InAlS3 in R-3, neutral indium vacancy defect, vs. pure elements, 30 atoms/cell
functional: PBE
E_form: 4.75 eV